Simulation summary

Task: estimate the RPBE//rev-vdW-DF2 result for CCCHCHCC* + O* -> CCCHCCC* + OH* on Mo (321) (remark: a much lower path may exist).
Answer: reaction barrier referenced to the separately adsorbed reactants 2.46 eV